Calculated properties

With GGA-PBEsol, we obtain for NbAu (space group Cmme) a unit-cell parameter a of 3.668 Å, a unit-cell edge length b of 4.232 Å, a c lattice constant of 8.819 Å, a D_calc of 14.06 g cm⁻³ and a mean nearest-neighbour distance of 2.800 Å.

Calculations on TaTi₃CN₃ (space group P4mm) with DFT-LDA yield a near-Fermi-level density of states (DOS, window half-width ≈ 0.2 eV) of 0.405 states/eV per atom.

Calculations on HfCo₂ZnGe₂ (space group P3̄m1) with r²SCAN yield a room-temperature resistivity of 48.4 μΩ-cm.

With GGA-PBEsol, we obtain for AgAsF₄ (space group P4/mmm) an electron band mass of 0.49 m₀.

With r²SCAN, we obtain for CsRbNa₂Cd₂O₄ (space group Cm) an ε_∞ (isotropic average) of 3.641 and a n_avg (long-wavelength limit, mean over directions) of 1.908.

With DFT-LDA, we obtain for Lu₃C₂ (space group P3̄m1) an atomic volume of 17.7 Å^3/atom.

With HSE, we obtain for RuAsO₄ (space group I4₁md) a computed bandgap energy of 0.00 eV.

Calculations on BaCaB₂O₅ (space group C2) with GGA-PBEsol yield a formation energy per atom of -2.81 eV per atom.

With SevenNet-l3i5 (machine-learned potential), we obtain for Mn₂Rh₂BiSb (space group P4̄m2) a highest phonon frequency at q = 0 for the cell used in the calculation of 204.7 cm^-1 and an alloy formation enthalpy from the F4̄3m parent compounds MnRhSb and MnRhBi of 2.468 meV/atom.

With TASK, we obtain for Ga₄PAsSb₂ (space group Amm2) an electron band mass of 0.09 m₀.

With WC, we obtain for HfTi₂Zn (space group P4/mmm) (remark: doubtful) a mean Fermi velocity ⟨v_F⟩ of 2.040 10⁵ m/s.

With r²SCAN, we obtain for MnCoNi₄ (space group Pmm2) (at 10 GPa) a first-shell Mn bond distance (max.) of 2.516 Å and a relative volume change of -4.663 %.

With r2SCAN+D4, we obtain for Sr₄SbTe₂Cl (space group I4/mmm) a formation energy per atom of -1.94 eV per atom.

With rVV10, we obtain for ZrSnPtS₆ (space group P3m1) (sheared by +0.75% between the [112̄0] and [11̄00] axes) an elastic strain energy of 0.203 meV/atom and a σ_shear of 0.396 GPa.

With PET-OMat-S (machine-learned potential), we obtain for Ba₃Sb₂O₈ (space group R3̄m) ((0001) biaxial strain, ε = -2.4%) an atomic volume of 17.8 Å^3/atom.

With HSE, we obtain for disodium disulfide (space group Cmce) a computed bandgap energy of 2.98 eV.

With r²SCAN, we obtain for ZrHfNb₂N₄ (space group P3m1) a D_calc of 9.466 g cm⁻³, a mean nearest-neighbour distance of 2.220 Å, a unit-cell parameter a of 3.064 Å, a c lattice constant of 11.04 Å and an average distance from the Hf site to its 6 nearest neighbors of 2.242 Å.

Calculations on SnGe (space group R-3m) (+2% biaxial strain in the (0001) plane) with GAM yield a computed bandgap energy of 0.00 eV.

With BLYP, we obtain for MgHgTe2 (space group Pmn21) a Debye temperature (elastic) of 151.4 K.

With LDA+U, we obtain for TlCoCl3 (space group P63/mmc) a maximum atom-resolved spin moment of 2.544 Bohr magnetons.

Calculations on Li2PdSb (space group F-43m) with SCAN yield an atomic volume of 15.5 Å^3/atom.

Calculations on Mg₂Ge₂PAs₃ (space group C2) with GGA-PBEsol yield a m_h* (harmonic average over directions) of 0.173 m₀, a VRH shear modulus G of 26.06 GPa, a Young's modulus (Voigt–Reuss–Hill average) of 68.21 GPa, a Poisson's ratio ν_H in the Hill approximation of 0.309, a polycrystalline longitudinal sound velocity of 4.910 km s⁻¹ and a transverse acoustic velocity v_T in polycrystalline form of 2.583 km s⁻¹.

With rVV10, we obtain for Nb₂CdCl₆ (space group C2/m) (remark: without LO-TO splitting) an ω_max(Γ) of 335 cm^-1.

With r²SCAN, we obtain for ZrSe (space group P63/mmc) (remark: doubtful) a mean Fermi velocity ⟨v_F⟩ of 3.817 10⁵ m/s.

Calculations on Cd₂ZnTe₃ (space group P3m1) ((0001) biaxial strain, ε = +1%) with HSE (remark: without LO-TO splitting) yield an ω_max(Γ) of 177 cm^-1.

With BEEF-vdW, we obtain for TaCoRh (space group C2/m) a near-Fermi-level density of states (DOS, window half-width ≈ 0.2 eV) of 0.783 states/eV per atom.

Calculations on Li₂H₄O₂BrI (space group Pmm2) (ε = +1% along [001], all other strain components zero) with GW (G0W0@r2SCAN) yield a computed bandgap energy of 6.46 eV.

With GGA-PBEsol, we obtain for ZnPbP₂ (space group I4̄2d) ((001) biaxial strain, ε = +1%) an atomic volume of 23.7 Å^3/atom.

Calculations on B₅P₂As₂Sb (space group R3m) with GFN1-xTB (tight binding) yield a compression modulus of 151 GPa.

With r²SCAN, we obtain for Ca₂Y₂AgAuTe₆ (space group Amm2) a first-shell Te bond distance (max.) of 3.303 Å.

Calculations on Hf₂AlSi₂ (space group Immm) (ε_biax = +1.6% in the (010) plane, all other strains zero) with HSE03 yield a near-Fermi-level density of states (DOS, window half-width ≈ 0.2 eV) of 0.368 states/eV per atom, an elastic strain energy of 9.449 meV/atom and an average in-plane stress (σ_xx + σ_yy)/2 (tensile > 0) of 5.429 GPa.

Calculations on LiThNS (space group R3̄m) (lattice parameters set to LiThNSe values) with r²SCAN yield a computed minimum direct band gap of 2.319 eV.